First-principles data

rhombohedral Ca2RhAg3 in R-3m / PET-OMAD, Reuss's bound at 300 K (on a structure that the potential relaxed and DFT didn't) / MLIP-predicted bulk modulus (Reuss average) at room temperature 78 GPa
VO in Pmmn / a learned potential, Reuss's bound at 300 K, on a structure that the potential relaxed and DFT didn't / MLIP-predicted bulk modulus (Reuss average) at room temperature 172.9 GPa